## barium gallium arsenide BaGa2As2 (P2_1/c, #14), (010) slab, 19.7 Å slab
PBE+D3(BJ) results
conduction band minimum below the vacuum level: 2.61 eV

## Mg6SiGe2 (Immm, #71), (100) slab, 9.1 Å slab
hybrid DFT (HSE06) results
conduction band minimum below the vacuum level: 3.22 eV

## ordered Sn0.25Ge0.75 (R3m, #160), v_Sn⁰, 28-site supercell
DFT (r2SCAN) results
average DOS within approximately ±0.4 eV of the Fermi level: 0.227 states/eV per atom

## TiS (P-6m2)
DFT-PBE results
remark: doubtful
average DOS within approximately ±0.2 eV of the Fermi level: 0.201 states/eV per atom

## calcium magnesium silicide CaMgSi (Pnma, #62), (010) slab, 8.8 Å slab
revPBE+D3(BJ) results
remark: doubtful: it includes the strain energy of another functional's geometry
γ_surf: 1.42 J m-2

## MgZn2Se3 (Imm2)
DFT (r2SCAN) results
cell length a: 4.064 Å
cell parameter along the b axis: 12.21 Å
unit cell dimension c: 5.769 Å
ρ_calc: 4.547 g/cm³
average nearest-neighbour interatomic distance: 2.471 Å
minimum atomic pair distance r_min: 2.455 Å

## Rb2SbCl6 (Fm-3m, #225), (111) slab, 5.8 Å slab
DFT-PBEsol results
γ_surf: 0.06 J m-2

## tantalum molybdenum selenide TaMoSe4 (P-6m2, #187), Cl_Se (next to 3 Mo), substitution level 1/16
PBE+D3(BJ) results
cell length a: 3.359 Å
unit cell dimension c: 12.32 Å
avg. dopant–NN distance (3 neighbors): 2.481 Å
volume change per atom: -1.344 %